Formula; System; Method; Remark; Result
reaction Ru(tmm)(CO)3* → Ru(CO)3* + tmm* on Ru(10-15) precovered with 8.9 CO per nm²; 1.69 nm² cell, tmm: trimethylenemethane; rev-vdW-DF2; "this method missed its lab check on clean surfaces' barriers; the saddle has no imaginary mode on a rigid slab"; energy of the activated complex relative to the reactant in the gas phase -1.99 eV
the reaction Ir(hfac)(CO)2* → Ir(CO)2* + hfac* on Ir(111) precovered with 7.4 Si per nm²; 1.61 nm² cell, hfac: hexafluoroacetylacetonate; optB88-vdW//rev-vdW-DF2; "the same calculation in rev-vdW-DF2 missed its lab check on clean surfaces' barriers; only an estimate, as no saddle converged"; energy of the activated complex relative to the reactant in the gas phase -1.88 eV
the reaction CuI* → Cu* + I* on Al-terminated θ-CuAl2(001) precovered with 21.9 Cu per nm²; 1.46 nm² cell; r2SCAN+rVV10//rev-vdW-DF2; "the same calculation in rev-vdW-DF2 missed its lab check on clean surfaces' barriers; the layer has a lower arrangement that the search missed; the barrier may be far too high, as the path may not begin at the reactant's lowest pose; the surface itself rearranges; counts from the reactant's rearranged layer; the top may be too high, as its layer is in a higher form than the reactant's; the layer is metastable; the top lies below the separated reactants or products"; "energy of the activated complex relative to the reactant in the gas phase -3.84 eV; transition-state energy relative to that on the clean surface, both referenced to the gas phase -0.45 eV"
HCOOH* dissociation into HCO* and OH* on Br-precovered Mo(321) (6.3 Br/nm²); 1.11 nm² cell; r2SCAN+rVV10//rev-vdW-DF2; "the same calculation in rev-vdW-DF2 missed its lab check on clean surfaces' barriers; any barrier to entering the layer is left out"; energy of the activated complex relative to the reactant in the gas phase -0.99 eV
dissociation of adsorbed CH3CH2OH to adsorbed CH3CH2O and H on Rh(111) with 1.9 preadsorbed acetylacetonate ligands per nm²; 1.57 nm² cell, acac: acetylacetonate; RPBE//rev-vdW-DF2; "the barrier may be too high, as the path starts above the reactants' lowest state; any barrier to entering the layer is left out"; energy of the activated complex relative to the reactant in the gas phase 1.38 eV